{"formula": "the reactant complex of the gas-phase ligand exchange MoH2Cl2 + SiH4 → MoH3Cl + SiH3Cl", "case": "triplet", "xc": "PBE0-D3(BJ)//ωB97X-D3(BJ)", "remark": "not checked against measurements", "enthalpy at 298 K relative to the separated reactants [kJ/mol]": -37.5}
{"formula": "reactant complex of the gas-phase oxidative addition MoHCp(CO)2 + H2O → MoH2Cp(OH)(CO)2", "case": "2S+1 = 1", "xc": "ωB97M-V//ωB97X-D3(BJ)", "remark": "not checked against measurements", "enthalpy at 298 K relative to the separated reactants [kJ/mol]": -82.3}
{"formula": "complex between the products WH2(O)2 and HCl of the gas-phase WH(O)2Cl + H2 protolysis", "case": "2S+1 = 1", "xc": "ωB97M-V//ωB97X-D3(BJ)", "remark": "not checked against measurements", "enthalpy at 298 K relative to the separated reactants [kJ/mol]": 110.1}
{"formula": "TaF5···CH3CH2OH precursor complex on the gas-phase protolysis pathway to Ta(CH3CH2O)F4 + HF", "case": "2S+1 = 1", "xc": "PW6B95-D3(BJ)//ωB97X-D3(BJ)", "remark": "not checked against measurements", "enthalpy at 298 K relative to the separated reactants [kJ/mol]": -106.9}